First-principles data

We ran r²SCAN+rVV10 on (cyclopentadienyl)trimethoxohafnium adsorbed on a full inhibitor layer of acetic acid (bound by AcOH + OH* → C2H3O2* + H2O; 3.4 per nm²), less one molecule per cell, on a-SiO2 with a surface OH coverage of 4.1 per nm² (supercell area of 1.45 nm²) (remark: not checked against measurements; one patch of a glass that a learned potential made; the slab has a lower form) and found that its molecular adsorption energy (negative if bound) is -1.16 eV. When bis(acetylacetonato)dioxomolybdenum adsorbed on a full inhibitor layer of acetylacetone (enol) (bound by Hacac + NH2* → C5H7O2* + NH3; 3.4 per nm²) on a-Si3N4 with 4.3 NH2/nm² and 4.3 NH/nm² (supercell area of 1.16 nm²) is calculated with rev-vdW-DF2//r²SCAN+rVV10 (remark: not checked against measurements; crowded by its periodic images; one patch of a glass that a learned potential made; the slab has a lower form), the molecular adsorption energy (negative if bound) is -0.96 eV. When H2 adsorbed on a full inhibitor layer of benzaldehyde (bound by benzaldehyde → C7H5O* + ½ H2; 2.0 per nm²) on bare W(110) (1.48 nm² cell) is calculated with rev-vdW-DF2//r²SCAN+rVV10 (remark: r2SCAN+rVV10 missed its lab check on layers' densities and losses), the molecular adsorption energy (negative if bound) is -0.05 eV. When HfCl4 adsorbed on a full inhibitor layer of methanethiol (bound by MeSH → CH3S* + ½ H2; 6.3 per nm²), less one molecule per cell, on bare Ru(0001) (1.57 nm² cell) is calculated with rev-vdW-DF2//r²SCAN+rVV10 (remark: not checked against measurements), the molecular adsorption energy (negative if bound) is -1.45 eV. When (cyclopentadienyl)tris(dimethylamido)hafnium adsorbed on a full inhibitor layer of butylphosphonic acid (bound by BuPO3H2 → PC4H10O3* + ½ H2; 5.4 per nm²) on Cu(111) (clean surface) (supercell area of 1.48 nm²) is calculated with optB88-vdW//r²SCAN+rVV10 (remark: not checked against measurements), the molecular adsorption energy (negative if bound) is -0.77 eV. We ran optB88-vdW//r²SCAN+rVV10 on tricarbonyl(cycloheptatriene)molybdenum adsorbed on a full inhibitor layer of aniline (bound by aniline + OH* → C6H6N* + H2O; 4.5 per nm²), less one molecule per cell, on amorphous Al2O3 with 7.2 OH per nm² (1.11 nm² cell) (remark: not checked against measurements; one patch of a glass that a learned potential made; the slab has a lower form) and found that its molecular adsorption energy (negative if bound) is -0.86 eV. When MoO2Cl2 adsorbed on a full inhibitor layer of butanethiol (bound by BuSH + OH* → C4H9S* + H2O; 3.3 per nm²), less one molecule per cell, on a-HfO2 with a surface OH coverage of 6.7 per nm² (supercell area of 1.19 nm²) is calculated with optB88-vdW//r²SCAN+rVV10 (remark: not checked against measurements; one patch of a glass that a learned potential made), the molecular adsorption energy (negative if bound) is -1.20 eV. We ran r²SCAN+rVV10 on bis(diethylamino)silane adsorbed on a full inhibitor layer of butanethiol (bound by BuSH → C4H9S* + ½ H2; 5.9 per nm²), less one molecule per cell, on Mo(110) (clean surface) (supercell area of 1.54 nm²) (remark: not checked against measurements) and found that its molecular adsorption energy (negative if bound) is -0.47 eV. When butanethiol adsorbed on TiN(111) covered by a complete O layer continuing the N sublattice, with H on one third of the O atoms (supercell area of 0.93 nm²) is calculated with optB88-vdW//r²SCAN+rVV10 (remark: not checked against measurements), the molecular adsorption energy (negative if bound) is -0.96 eV.